Crystal, Case, Method, Strain energy [meV atom⁻¹], Mean in-plane normal stress in the tension-positive convention [GPa]
zinc-blende CdTe, "(111)-plane biaxial strain: +2.25%, cell clamped out of plane", DFT (PBEsol), 9.350, 1.992